Computed values

Compound, Symmetry, System, Theory, EA [eV]
BaSrTe2, R3m, "(11-20) surface, 4.7 Å film", DFT-PBEsol, 2.3
NaTl2AlF6 (sodium thallium aluminum fluoride), "Fm-3m, no. 225", "(110) facet, 11.7 Å slab", r2SCAN+rVV10, 2.5
BeZn4S3Te2, R3m, "(11-20) surface, 7.9 Å film", EV93, 2.8
delta-AlLiO2(110) surface, -, 6.9 Å slab, DFT-r2SCAN, 1.7
BiBrCa4Te2(100) surface, "I4/mmm, no. 139", 6.3 Å slab, DFT-PBEsol, 2.9
WTiO4 (tungsten titanium oxide), "P2_1, no. 4", "(001) facet, 10.1 Å slab", r2SCAN+rVV10, 5.8
CuHg2InSe4, Cm, "(010) surface, 8.4 Å film", DFT-r2SCAN, 4.4
Sc2MoO6 (scandium molybdenum oxide), "P4_2/mnm, no. 136", "(001) facet, 9.3 Å slab", r2SCAN+D3(BJ)-ATM, 2.7
FrAgS (francium silver sulfide), "Cmcm, no. 63", "(010) facet, 13.7 Å slab", DFT (LDA), 2.5
SbSe2, C2/m, "sheet, 2 layers", rVV10, 4.3
ordered BaSe0.5Te0.5(010) surface, "Pmmn, no. 59", 13.5 Å slab, DFT (LDA), 2.2
GeOSe2Sr(100) surface, "P2_12_12_1, no. 19", 9.3 Å slab, r2SCAN+rVV10, 3.4